Computed values

* YRhPd2B (P4/mmm): r2SCAN resistivity × MFP, worst axis 15.3 ×10⁻¹⁶ Ω m²
* Ca2Pt4Zn3Ge (P-4m2): r2SCAN resistivity × MFP, worst axis 28.0 ×10⁻¹⁶ Ω m²
* Ti5Fe3 (P4/mmm): r2SCAN resistivity × MFP, worst axis 28.9 ×10⁻¹⁶ Ω m², spin polarization of the current 0.0 %
* Y2FeIr2 (Immm): r2SCAN resistivity × MFP, worst axis 28.0 ×10⁻¹⁶ Ω m²
* Sr2CaCu9 (R-3m): r2SCAN resistivity × MFP, worst axis 17.3 ×10⁻¹⁶ Ω m²
* Y2NbPd9 (P4/mmm): r2SCAN resistivity × MFP, worst axis 37.7 ×10⁻¹⁶ Ω m²
* ScOsB2 (Pnma): r2SCAN resistivity × MFP, worst axis 33.9 ×10⁻¹⁶ Ω m²
* SrZnGe (P-6m2): r2SCAN resistivity × MFP, worst axis 52.8 ×10⁻¹⁶ Ω m²